| Formula | Space group | Case | Theory | Remark | Result | experimental value |
|---|---|---|---|---|---|---|
| VRh3 | P63/mmc, no. 194 | on the lattice of VCu3 | mBEEF | - | calculated band gap 0.00 eV | - |
| ZnAl2Se4 | R-3m | - | HSE06+D3(BJ) | - | calculated smallest direct gap 2.136 eV | ZnAl2Se4 (I-4): band gap 3.5 eV (single crystal, 298 K) |
| Sr4CaCd | P4/mmm, no. 123 | - | HSEsol | - | calculated band gap 0.00 eV | - |
| C3H9ClSn | P21/m | - | PET-OMAD-S+D3(BJ) (machine-learned potential) | - | volume 10.8 Å³ per atom | - |
| phosphorus trifluoride | Ama2, no. 40 | -1.5% biaxial strain in the (100) plane | LC-ωPBE | - | calculated smallest direct gap 13.39 eV | - |
| Sr3RuSe6 | R-3c, no. 167 | - | MS-PBEl | - | calculated band gap 0.00 eV | - |
| Ag2VPO6 | C2/m, no. 12 | - | HSE06 | - | calculated band gap 3.38 eV | - |
| EuNi2In2 | C2/m, no. 12 | - | HSE06 | - | volume 21.0 Å³ per atom | - |
| Ni5Au2Sn | I4/mmm, no. 139 | - | vdW-DF-cx | doubtful: it includes the strain energy of another functional's geometry | formation energy 0.02 eV per atom | - |
| LaTi7O12 | Im-3, no. 204 | - | MACE-MPA-0 (machine-learned potential) | - | volume 11.1 Å³ per atom | - |
| BeCdHgSe3 | P3m1, no. 156 | +0.5% biaxial strain in the (0001) plane | MVS | - | hole mass (harmonic mean over directions) 0.379 m_e | - |
| GeSiC2 | R3m | at 4.5 GPa | LDA | - | density of states within about 0.2 eV of the Fermi level 0.172 states/eV per atom | - |